compound; symmetry; theory; bulk modulus [GPa]
monoclinic Mo2W5Ta5; #12; r²SCAN; 260
triclinic VBiSrO5; #2; r2SCAN+U; 41
triclinic Ba2P2TeO9; #2; r²SCAN; 54
Lu5Ge3; P63/mcm; r²SCAN; 83
cubic Cu63Os; #225; r²SCAN; 166
tetragonal Ni2GdP2; #139; r²SCAN; 152
orthorhombic AuCa2N; #63; r²SCAN; 65
tetragonal Al3Fe4Mn; #123; r²SCAN; 129
Bi4Sb3Te; P-3m1; r2SCAN+rVV10; 37
Heusler InAu2Sc; -; r²SCAN; 117
Li5Ga4; P-3m1; r2SCAN+rVV10; 47
orthorhombic BeCd2O3; #36; r²SCAN; 138